Within r²SCAN+rVV10, ordered Rb₀.₅Na₀.₅BCl₄ (R3̄m) is found to have a m* of holes parallel to the (001) plane of 4.5 m₀ and a m*_h,∥c of 4.8 m₀.
Ge₂LiMoO₆ (C2/c) was studied in r²SCAN+U, where its m_h* along b equals 30 m₀.
Sr₂Te₃Zn (Pnma) was studied in r²SCAN+rVV10, where its m*_h,∥c equals 0.72 m₀, its a-axis hole mass m_h,a equals 0.87 m₀ and its m_h* along b equals 1.5 m₀.
Within r²SCAN+rVV10, ordered Rb₀.₅Na₁.₅AgBi (Pm) is found to have a m_h* along b of 0.25 m₀, a hole effective mass along [101] of 1.6 m₀ and a hole mass along an axis tilted 8° from [101̄] of 2.7 m₀.
Within r2SCAN, AuBaFSe (Cmme) is found to have an a-axis hole mass m_h,a of 0.29 m₀ and a m_h* along b of 0.32 m₀.
Within r²SCAN+U, ordered W₀.₅Mo₀.₅F₃ (R3̄) is found to have a m* of holes parallel to the (001) plane of 9.4 m₀ and a m*_h,∥c of 7.0 m₀.
Within r2SCAN, Ca₆GaN₅ (P6₃/mcm) is found to have a m* of holes parallel to the (001) plane of 3.6 m₀ and a m*_h,∥c of 8.7 m₀.
Within r²SCAN+rVV10, Ca₂CeP₄Th (P2/m) is found to have a m_h* along b of 0.92 m₀, a hole effective mass at 9° from the normal to the ab plane of 0.98 m₀ and an effective hole mass along a direction 9° from the a axis of 1.2 m₀.
Na₂S₆Sc₂Ti (C2/m) was studied in r2SCAN, where its m_h* along b equals 0.37 m₀, its a-axis hole mass m_h,a equals 0.47 m₀ and its effective mass of holes along c* equals 14 m₀.
Within r²SCAN+rVV10, C8H12FeK2N12 (R-3) is found to have a m* of holes parallel to the (001) plane of 37 m₀ and a m*_h,∥c of 21 m₀.
CsIO₆Sr₂ (R3) was studied in r2SCAN, where its m* of holes parallel to the (001) plane equals 7.2 m₀.
Mg₃NP (Pnma) was studied in r2SCAN, where its a-axis hole mass m_h,a equals 0.38 m₀, its m*_h,∥c equals 0.84 m₀ and its m_h* along b equals 0.95 m₀.
F₁₂Ni₃PdRb₂ (R3̄m) was studied in r²SCAN+U, where its m* of holes parallel to the (001) plane equals 2.0 m₀.
Within r²SCAN+U, AuCoO₄Rb₂ (Amm2) is found to have an a-axis hole mass m_h,a of 8.4 m₀ and a m_h* along b of 44 m₀.
Within r2SCAN, As₆O₂₄SrZr₄ (R3̄) is found to have a m* of holes parallel to the (001) plane of 37 m₀ and a m*_h,∥c of 21 m₀.
Within r2SCAN, C₂N₁₀Sr₁₁ (P4₂/mnm) is found to have a m*_h,∥c of 1.1 m₀.
C16H28Cu4I4N4O2S2 (P-1) was studied in r²SCAN+rVV10, where its effective hole mass along a direction 5° from the a axis equals 3.0 m₀ and its hole effective mass m_h* at 9° from [010] equals 37 m₀.
C₁₁H₈Cl₂CuN₂O (P1̄) was studied in r²SCAN+rVV10, where its hole mass along an axis tilted 6° from [11̄1] equals 4.9 m₀ and its hole mass along an axis tilted 3° from [11̄1̄] equals 9.8 m₀.
ErTmH2I4 (P-6m2) was studied in r²SCAN+rVV10, where its m* of holes parallel to the (001) plane equals 1.3 m₀ and its m*_h,∥c equals 0.72 m₀.
Within r²SCAN+rVV10, C₂₄H₁₆Cl₄Hg₂N₆ (P1̄) is found to have a hole mass along an axis tilted 15° from [111] of 2.3 m₀, a hole mass along an axis tilted 20° from [11̄1] of 8.8 m₀ and a hole mass along an axis tilted 23° from [101̄] of 18 m₀.
F₆K₃NaRb₂ (C2/m) was studied in r2SCAN, where its hole mass along an axis tilted 5° from [101̄] equals 8.8 m₀, its hole mass along an axis tilted 6° from [101] equals 18 m₀ and its m_h* along b equals 22 m₀.
Within r2SCAN, FGdO₃Se (P1̄) is found to have a m_h at 10° to the (100) plane normal of 1.2 m₀, a hole effective mass m_h* at 24° from [010] of 2.7 m₀ and a m* of holes at 20° from the c-axis of 12 m₀.
NaAgGeF6 (P-31c) was studied in r2SCAN, where its m* of holes parallel to the (001) plane equals 7.7 m₀ and its m*_h,∥c equals 6.0 m₀.
Within r²SCAN+rVV10, AgBaInSe₃ (P2₁/m) is found to have a m_h* along b of 0.35 m₀, an effective hole mass along a direction 6° from the a axis of 2.4 m₀ and a hole effective mass at 6° from the normal to the ab plane of 14 m₀.